DFT results

Cl-terminated Si0.5Ge0.5(100)-(2×1) surface with one Cl per dimer atom, etch step (*Si)SiCl3 → *SiCl + SiCl2(g) (SiCl2 leaving; once the site has reacted with 2 HCl), surface unit cell of 1.22 nm²
functional: transition-state theory on HSE06-D3(BJ)//r²SCAN+rVV10
remark: r2SCAN+rVV10 missed its lab check on barriers; includes the strain of a crowded layer; one random arrangement of the alloy
log10 of the rate constant of crossing the barrier in s⁻¹ (25 °C): -14.3
log10 of the rate constant of crossing the barrier in s⁻¹ (250 °C): -2.5
log10 of the rate constant of crossing the barrier in s⁻¹ (600 °C): 3.7

a-SiO2 (4.1 OH/nm²), etch step (*O)2Si(OH)2 + H2O(g) + NH3(g) → (*O)Si(OH)3 + *OH + NH3(g) (H2O breaking the Si-O back bond, with NH3 as the proton's relay; once the site has reacted with 1 H2O), at the Si atom initially coordinated to four O atoms at 1.61, 1.63, 1.63 and 1.63 Å, breaking the 1.63 Å bond, 1.45 nm² supercell
functional: transition-state theory on HSE06-D3(BJ)//r²SCAN+rVV10
remark: r2SCAN+rVV10 missed its lab check on barriers; a higher saddle may lie on the way; one patch of a glass that a learned potential made; one site of one small amorphous model; the products lie above the transition state; the surface is metastable, as it has a lower form
log10 of the rate constant of crossing the barrier in s⁻¹ (from the adsorbed state, 25 °C): -8.2
log10 of the rate constant of crossing the barrier in s⁻¹ (from the adsorbed state, 250 °C): 0.5
log10 of the rate constant of crossing the barrier in s⁻¹ (from the adsorbed state, 600 °C): 5.2

otherwise H-terminated Si(110), reaction SiH3* + H* → SiH2* + H2(g) (elimination from an adsorbed fragment; the group's H leaves with the other site's H) at two bonded surface atoms (Si-SiH3 and Si-H), surface cell area 1.25 nm²
functional: transition-state theory on r²SCAN+rVV10
remark: not checked against measurements
log10 of the rate constant of crossing the barrier in s⁻¹ (400 °C): -6.7
log10 of the rate constant of crossing the barrier in s⁻¹ (600 °C): -2.2
log10 of the rate constant of crossing the barrier in s⁻¹ (800 °C): 0.6
log10 of the rate constant of crossing the barrier in s⁻¹ (1000 °C): 2.6

β-Si3N4(0001) surface with 6.0 NH2/nm² and 6.0 NH/nm², reaction N-H* + N-SiH2Cl* → (N)2SiH2* + HCl (later ligand exchange; following N-H* + SiH2Cl2 → N-SiH2Cl* + HCl; the grafted Si is bonded to one NH of the surface), surface cell area 1.50 nm²
functional: transition-state theory on rev-vdW-DF2//r²SCAN+rVV10
remark: r2SCAN+rVV10 missed its lab check on barriers; may be largely strain; the products lie above the transition state
log10 of the rate constant of crossing the barrier in s⁻¹ (100 °C): -10.8
log10 of the rate constant of crossing the barrier in s⁻¹ (200 °C): -6.0
log10 of the rate constant of crossing the barrier in s⁻¹ (300 °C): -2.9
log10 of the rate constant of crossing the barrier in s⁻¹ (400 °C): -0.7

H-covered 4H-SiC(000-1) with bilayer steps, apart from the reacting sites, reaction F* + H* → HF(g) (recombinative desorption) at an atom of a step's edge and a top atom bonded to it (Si-F and C-H), surface cell area 2.62 nm²
functional: transition-state theory on ωB97M-V//r²SCAN+rVV10
remark: r2SCAN+rVV10 missed its lab check on barriers; the products lie above the transition state; the saddle may be that of another motion
log10 of the rate constant of crossing the barrier in s⁻¹ (1100 °C): -1.0
log10 of the rate constant of crossing the barrier in s⁻¹ (1350 °C): 1.4
log10 of the rate constant of crossing the barrier in s⁻¹ (1600 °C): 3.2

otherwise H-covered Ge(001) with a (2×1) reconstruction, reaction Cl* + H* → HCl(g) (recombinative desorption) with one atom from each of two neighbouring top atoms that aren't dimerised (GeH-Cl and SnH-H), surface cell area 2.56 nm²
functional: transition-state theory on RPBE//r²SCAN+rVV10
remark: r2SCAN+rVV10 missed its lab check on barriers; a lower path may exist
log10 of the rate constant of crossing the barrier in s⁻¹ (300 °C): 1.8
log10 of the rate constant of crossing the barrier in s⁻¹ (400 °C): 3.5
log10 of the rate constant of crossing the barrier in s⁻¹ (500 °C): 4.8